We ran rVV10 on TlGaSSe (P63mc) (remark: doubtful: the gap is so narrow that the bands may be crossed or inverted) and found that its calculated lowest direct band-gap energy E_dir is 0.064 eV.

We ran hybrid DFT (HSE06) on CdBe7S5Se3 (P3m1) and found that its calculated lowest direct band-gap energy E_dir is 2.950 eV.